Calculated properties

Task: estimate the r2SCAN on HSE06 geometries result for F on O's site next to Ti on Hf's site in HfO2 in Pca21 (charge +2, spin 1/2, on the O site with 3 Hf at a mean 2.10 Å, about C1 symmetry, nucleus: O with 1 Ti at 2.10 Å, 2 Hf at 2.16 to 2.33 Å and 1 O at 2.23 Å, with the most spin) (remark: the electron may be partly the host's own).
Answer: ¹⁷O quadrupole coupling constant -7.65 MHz and Voronoi spin population of the atom 0.551 electrons

Task: estimate the r2SCAN on HSE06 geometries result for an yttrium–oxygen defect pair (Y$_{Al}$–O$_{i}$) in α-aluminum oxide in R$\bar{3}$c (charge -1, spin 1/2, about C1 symmetry, nucleus: O with 3 Al at 1.79 to 1.90 Å and 1 Y at 2.11 Å, 3.86 Å from the atom with the most spin) (remark: this charge is never the stable one).
Answer: ¹⁷O quadrupole coupling constant 3.24 MHz and Voronoi spin population of the atom 0.034 electrons

Q: What does r2SCAN on HSE06 geometries give for a gallium–lanthanum defect pair (Ga$_{Hf}$–La$_{Zr}$) in HfZrO$_4$ (HZO) in Pc (polar orthorhombic phase, Hf and Zr in alternate (001) planes, charge -1, spin 1/2, about C1 symmetry, nucleus: O with 2 Zr at 2.05 to 2.16 Å and 1 Hf at 2.13 Å, 2.68 Å from the atom with the most spin) (remark: this charge is never the stable one)?
A: The ¹⁷O quadrupole coupling constant is 1.45 MHz and the Voronoi spin population of the atom is 0.021 electrons.

Task: estimate the PBEsol on HSE06 geometries result for Te on O's site in monoclinic ZrO2 in P21/c (charge +1, spin 1/2, on the O site with 3 Zr at a mean 2.09 Å, about C1 symmetry, nucleus: O with 4 Zr at 2.18 to 2.30 Å and 1 O at 2.51 Å, 2.88 Å from the atom with the most spin) (remark: this charge is never the stable one; the sign means little, as η is near 1).
Answer: ¹⁷O quadrupole coupling constant -0.66 MHz